First-principles data

Calculations on HfNi5 [F-43m] with DFT (PBEsol) yield a mean atomic volume of 11.9 Å³ per atom.

Calculations on monoclinic PbMgAsO4F [C2/c] with DFT (PBEsol) yield a mean atomic volume of 13.3 Å³ per atom.

With MACE-MPA-0 (machine-learned potential), we obtain for cubic ordered FeSi0.25Ge0.75 [Im-3m] a mean atomic volume of 11.3 Å³ per atom.

With HSE06 hybrid DFT, we obtain for tetragonal ordered CdSe0.6Te0.4 [I-4m2] a mean atomic volume of 31.4 Å³ per atom.